## C1 Cl2 N2 Sr2 (space group C2/m), (010) surface, 6.3 Å thin film
HSE06@PBE results
VBM depth below vacuum: 5.38 eV

## B4 Cr1 Fe1 (space group P-6m2)
DFT-PBEsol results
density of states within about 0.4 eV of the Fermi energy: 0.471 states/eV per atom

## Ba1 Cd2 P2 (space group P-3m1), (11-20) surface, 8.9 Å thin film
HSE06@PBE results
VBM depth below vacuum: 4.21 eV

## Ga1 In1 Se2 (space group P3m1), free-standing 2D crystal, thickness of 2 layers
PBE0@PBE results
calculated direct gap Eg,dir: 2.413 eV

## YScAlN3 (space group C2/c)
DFT-PBE results
formation enthalpy: -1.38 eV/atom

## C1 S1 Tl2 V1 (space group P-6m2), (11-20) surface, 6.8 Å thin film
DFT (LDA) results
average nearest-neighbor distance: 2.341 Å
film thickness (nucleus to nucleus): 6.149 Å
min. internuclear distance: 1.774 Å

## Ge1 Mn1 P2 Se6, free-standing 2D crystal
DFT-PBEsol results
E_vac − E_CBM: 4.43 eV

## LiAgCl2 (space group Pmn21), neutral H interstitial, under +0.5% of biaxial strain in the (001) plane, 32-atom cell
DFT-r2SCAN results
M_tot per cell: 1 μB
highest spin magnetic moment among all atomic sites: 0.171 μB